Calculated properties

Crystal  Space group  System  experiment  Functional  Remark  E$_{onset}$ (α = 10 μm⁻¹) [eV]  Optical reflectance for 589 nm light [%]  RI at 589 nm  Im(ñ) at 589 nm  RI at 193 nm  Im(ñ) at 193 nm
NaBe$_{2}$Zn$_{2}$P$_{3}$  R$\bar{3}$m  100% unlike-species pairs, R$\bar{3}$m ordering  -  DFT-r2SCAN  -  2.092  33.03  3.634  0.483  1.416  2.666
Rb$_{2}$CsYF$_{6}$  Fm$\bar{3}$m  -  -  DFT-HSE06  -  9.294  2.652  1.389  0.000  1.470  0.000
ThTlCuSe3  Cmcm  -  -  DFT-r2SCAN  -  2.719  28.03  3.250  0.014  1.692  2.011
2H-WTe2  P63/mmc  at 1 GPa  -  DFT (LDA)  -  1.384  47.38  4.838  1.641  1.601  2.076
osmium tetroxide  C2/c  pressurized to 1.5 GPa  -  LAK  -  3.775  15.96  2.330  0.000  2.709  0.828
LiBi$_{2}$NbO$_{6}$  R3  67% unlike-species pairs, R3 ordering  -  HSE12s  doubtful: a label or description may not fit the structure that was computed  3.917  19.09  2.552  0.000  2.445  1.900
ordered AgIn$_{0.25}$Ga$_{0.25}$Al$_{0.5}$S$_{2}$  Amm2  -  -  DFT-PBEsol  -  2.803  24.01  2.894  0.267  2.216  1.901
Ruddlesden-Popper strontium orthostannate  I4/mmm  pressurized to 3 GPa  -  B3LYP  -  6.300  8.617  1.831  0.000  2.236  0.178
Bi2LaAlO6  R3  -  -  DFT-r2SCAN  -  3.430  18.48  2.508  0.000  2.102  1.514
hexagonal lithium peroxide  -  under uniaxial strain of +0.75% in the [1$\bar{1}$00] direction  -  DFT-HSE06  -  6.992  5.547  1.616  0.000  1.783  0.105
Sb2STe2  P2/m  -2% uniaxial strain along [010]  -  r2SCAN+D3(BJ)  -  0.934  61.19  5.067  3.926  1.050  1.644
chalcopyrite cadmium germanium phosphide  I$\bar{4}$2d  +0.8% isotropic strain within the (110) plane  unstrained CdGeP2 (chalcopyrite, I-42d): refractive index 3.15 (at 10600 nm)  HLE17  -  2.063  37.38  4.061  0.573  1.623  2.288
layered hexagonal MgMoN$_{2}$  -  +1.5% [11$\bar{2}$0]/[0001] shear strain  -  DFT-HSE06  -  2.643  30.53  3.470  0.001  3.180  1.580
CdSnSi$_{2}$O$_{7}$  C2  -  -  DFT-PBEsol  -  4.676  9.569  1.896  0.000  1.995  0.347
magnesium acetylide  P4$_{2}$/mnm  -0.8% isotropic strain within the (001) plane  -  DFT-HSE06  -  5.849  11.55  2.029  0.000  2.972  1.165
Mo$_{3}$WS$_{12}$  Cm  -  -  rev-vdW-DF2  -  1.271  40.95  3.530  1.841  1.192  1.541